Calculations on rutile-type zinc difluoride (pressure: 3 GPa) with DFT-PBEsol yield a (V − V$_{0}$)/V$_{0}$ of -2.519 %.

Calculations on Mg3Sb2 (P-3m1) (at 2 GPa) with DFT-PBEsol yield a (V − V$_{0}$)/V$_{0}$ of -3.975 %.

Calculations on AsB$_{2}$Sb (P$\bar{4}$m2) (pressure: 4 GPa) with DFT-PBEsol yield a (V − V$_{0}$)/V$_{0}$ of -3.063 %.

Calculations on rhombohedral Sb (R-3m) (at 1 GPa) with DFT-PBEsol yield a (V − V$_{0}$)/V$_{0}$ of -2.106 %.

With DFT-PBEsol, we obtain for AlB2-type vanadium diboride (pressure: 5 GPa) a (V − V$_{0}$)/V$_{0}$ of -1.620 %.

Calculations on shandite-type Ni$_{3}$S$_{2}$Sn$_{2}$ (pressure: 5 GPa) with DFT-PBEsol yield a (V − V$_{0}$)/V$_{0}$ of -4.906 %.

With DFT-PBEsol, we obtain for cristobalite-type boron arsenate (pressure: 5 GPa) a (V − V$_{0}$)/V$_{0}$ of -8.234 %.

Calculations on L10 PtZn (pressure: 7.5 GPa) with DFT-PBEsol yield a (V − V$_{0}$)/V$_{0}$ of -3.341 %.

Calculations on delafossite cuprous aluminate (R$\bar{3}$m) (pressure: 16 GPa) with DFT-PBEsol yield a (V − V$_{0}$)/V$_{0}$ of -7.559 %.

With DFT-PBEsol, we obtain for cooperite (platinum monosulfide) (pressure: 7.5 GPa) a (V − V$_{0}$)/V$_{0}$ of -4.783 %.

With DFT-PBEsol, we obtain for β-silver(I) iodide (P6$_{3}$mc) (pressure: 1 GPa) a (V − V$_{0}$)/V$_{0}$ of -2.686 %.

Calculations on nitratine (NaNO3) (R-3c) (at 7.5 GPa) with DFT (r2SCAN) yield a (V − V$_{0}$)/V$_{0}$ of -13.94 %.

Calculations on AlH$_{3}$ (alane) (R$\bar{3}$c) (pressure: 5 GPa) with DFT-PBEsol yield a (V − V$_{0}$)/V$_{0}$ of -10.02 %.

With DFT-PBEsol, we obtain for delafossite copper indium oxide (R$\bar{3}$m) (pressure: 3 GPa) a (V − V$_{0}$)/V$_{0}$ of -2.246 %.

Calculations on TaN (P-62m) (at 6 GPa) with DFT-PBEsol yield a (V − V$_{0}$)/V$_{0}$ of -1.744 %.

Calculations on epsilon-zirconium dihydride (I4/mmm) (pressure: 4 GPa) with DFT-PBEsol yield a (V − V$_{0}$)/V$_{0}$ of -2.705 %.

Calculations on w-boron nitride (pressure: 7.5 GPa) with DFT-PBEsol yield a (V − V$_{0}$)/V$_{0}$ of -1.863 %.

With DFT-PBEsol, we obtain for 2H-germanium carbide (pressure: 1.5 GPa) a (V − V$_{0}$)/V$_{0}$ of -0.768 %.

With DFT-PBEsol, we obtain for stishovite (SiO2) (P42/mnm) (at 5 GPa) a (V − V$_{0}$)/V$_{0}$ of -1.651 %.

Calculations on hcp yttrium (P6$_{3}$/mmc) (pressure: 3 GPa) with DFT-PBEsol yield a (V − V$_{0}$)/V$_{0}$ of -6.404 %.

Calculations on ordered Ga$_{0.5}$Al$_{0.5}$P (P3m1) (pressure: 2 GPa) with DFT-PBEsol yield a (V − V$_{0}$)/V$_{0}$ of -2.197 %.

Calculations on Co$_{2}$Si$_{2}$Zr (I4/mmm) (pressure: 20 GPa) with DFT-PBEsol yield a (V − V$_{0}$)/V$_{0}$ of -8.010 %.

Calculations on rutile MgF2 (P42/mnm) (at 2 GPa) with DFT-PBEsol yield a (V − V$_{0}$)/V$_{0}$ of -1.961 %.

With DFT-PBEsol, we obtain for rutile stannic oxide (pressure: 4 GPa) a (V − V$_{0}$)/V$_{0}$ of -2.008 %.

Calculations on rhombohedral perovskite LAO (pressure: 6 GPa) with DFT (r2SCAN) yield a (V − V$_{0}$)/V$_{0}$ of -2.760 %.

With DFT-PBEsol, we obtain for NaO$_{2}$Tl (R$\bar{3}$m) (pressure: 4.5 GPa) a (V − V$_{0}$)/V$_{0}$ of -4.817 %.

Calculations on ordered AlP$_{0.5}$Sb$_{0.5}$ (P$\bar{4}$m2) (pressure: 1 GPa) with DFT-PBEsol yield a (V − V$_{0}$)/V$_{0}$ of -1.429 %.

Calculations on rhombohedral aluminium carbide (R$\bar{3}$m) (pressure: 5 GPa) with DFT-PBEsol yield a (V − V$_{0}$)/V$_{0}$ of -2.817 %.

Calculations on alpha-molybdenum diboride (P6/mmm) (pressure: 15 GPa) with DFT-PBEsol yield a (V − V$_{0}$)/V$_{0}$ of -4.210 %.

With DFT-PBEsol, we obtain for IrO$_{2}$ (iridium dioxide) (P4$_{2}$/mnm) (pressure: 12 GPa) a (V − V$_{0}$)/V$_{0}$ of -3.690 %.

Calculations on CdAs$_{2}$O$_{6}$ (cadmium metaarsenate) (P$\bar{3}$1m) (pressure: 1.5 GPa) with DFT-PBEsol yield a (V − V$_{0}$)/V$_{0}$ of -1.098 %.

Calculations on alpha-titanium (P6$_{3}$/mmc) (pressure: 6 GPa) with DFT-PBEsol yield a (V − V$_{0}$)/V$_{0}$ of -4.522 %.